crystal & space group & method & remark & lowest photon energy with direct absorption coefficient α$_{dir}$ ≥ 1 μm⁻¹ [eV] & theoretical onset–gap separation (E$_{onset}$ − E$_{gap}$) [eV] & lowest photon energy with direct absorption coefficient α$_{dir}$ ≥ 10 μm⁻¹ [eV] & α$_{direct}$ at λ = 589 nm [per μm] & η$_{max}$ of an ideal 0.5 μm thick solar cell (direct transitions only) [%] \\
\hline
C$_{5}$H$_{7}$ClN$_{2}$NiO$_{4}$ & Pna2$_{1}$, #33 & r²SCAN+rVV10 shifted to the HSE06 gap & - & 3.59 & 0.19 & 4.19 & 0.00 & 0.8 \\
C$_{7}$H$_{8}$N$_{2}$O$_{3}$S & P$\bar{1}$, #2 & r²SCAN+rVV10 shifted to the HSE06 gap & - & 4.56 & 0.04 & 4.96 & 0.00 & 0.0 \\
NpCs$_{4}$O$_{5}$ & I4, #79 & r²SCAN+rVV10 shifted to the HSE06 gap & - & 4.42 & 0.78 & 4.90 & 0.00 & 0.0 \\
CsTlZnBr4 & P21/m & r²SCAN shifted to the HSE06 gap+SOC & - & 4.22 & 0.16 & 4.55 & 0.00 & 0.0 \\
indium orthovanadate & C2/m, #12 & r²SCAN shifted to the HSE06 gap & - & 3.64 & 0.22 & 3.75 & 0.00 & 0.7 \\
calcium tellurate & P2$_{1}$/c, #14 & r²SCAN shifted to the HSE06 gap & - & 3.84 & 0.34 & 4.99 & 0.00 & 0.3 \\
TbNi(SO4)(OH)3 & Pnma & r²SCAN+U shifted to the HSE06 gap & 4f levels left out & 5.77 & 0.11 & 7.16 & 0.00 & 0.0 \\
NaMnS$_{2}$O$_{8}$ & C2/m, #12 & r²SCAN+U shifted to the HSE06 gap & - & 2.86 & 0.10 & 3.81 & 0.00 & 4.3 \\
AgBaP$_{3}$O$_{9}$ & P2$_{1}$2$_{1}$2$_{1}$, #19 & r²SCAN shifted to the HSE06 gap & - & 6.40 & 1.28 & 8.01 & 0.00 & 0.0 \\
Na2CdNiF6 & P21/c & r²SCAN+U shifted to the HSE06 gap & - & 6.40 & 1.11 & 7.34 & 0.00 & 0.0 \\
Zr$_{3}$Gd$_{4}$O$_{12}$ & P$\bar{1}$, #2 & r²SCAN shifted to the HSE06 gap & - & 5.92 & 0.17 & 6.25 & 0.00 & 0.0 \\
C$_{13}$H$_{13}$FN$_{2}$OS & P$\bar{1}$, #2 & r²SCAN+rVV10 shifted to the HSE06 gap & - & 3.58 & 0.05 & 3.59 & 0.00 & 0.9 \\